DFT results

Crystal & System & Functional & Remark & Result \\
\hline
Si$_{0.5}$Ge$_{0.5}$(100)(2×1) surface with one chlorine atom bonded to each end of every dimer & surface Si atom (bonded to Si and 2 Ge, and to O of the adsorbate; 2.1 Å below the adsorbate-free surface's top heavy atom) beside reacted MoO2Cl2 (turned into Cl3MoO2 (with Cl from the slab, on Si)), coverage 0.82 per nm² & r2SCAN ΔSCF on r2SCAN+rVV10 geometries & its lab check passed, but had no case like this; one random arrangement of the alloy; other products may be lower & Si 2p3/2 BE (vs. E$_{vac}$ of the adsorbate-free surface, one-point calibration to experiment) 106.05 eV; XPS chemical shift of Si 2p3/2 from the substrate component 0.74 eV; initial-state Si 2p3/2 chemical shift referenced to the substrate signal 0.49 eV; final-state component of the Si 2p3/2 CLS (referenced to the substrate line) 0.25 eV \\
β-Si$_3$N$_4$ (10$\bar{1}$0) surface without adsorbates & surface Si atom (bonded to 3 N, and to C of the adsorbate; 0.5 Å above the adsorbate-free surface's top heavy atom; one of 2 alike) beside reacted InMe3 (split into CH3In (on N) and 2 × CH3 (on Si)), coverage 0.76 per nm² & PBEsol ΔSCF on r2SCAN+rVV10 geometries & its lab check passed, but had no case like this; other products may be lower & Si 2p3/2 BE (vs. E$_{vac}$ of the adsorbate-free surface, one-point calibration to experiment) 107.35 eV; XPS chemical shift of Si 2p3/2 from the substrate component 0.08 eV \\
dimerized Si(100) (2×1) fully covered by NH$_2$/H pairs, one per dimer, with the NH$_2$ groups in line along one side of the row & Si atom (bonded to 2 H and 2 I, and to N of the surface) of intact adsorbed SiH2I2, coverage 0.85 per nm² & HSE06 ΔSCF on r2SCAN+rVV10 geometries & its lab check passed, but had no case like this; at best metastable, as a reacted form is lower & Si 2p3/2 BE (vs. E$_{vac}$ of the adsorbate-free surface, one-point calibration to experiment) 105.60 eV; XPS chemical shift of Si 2p3/2 from the substrate component 2.25 eV \\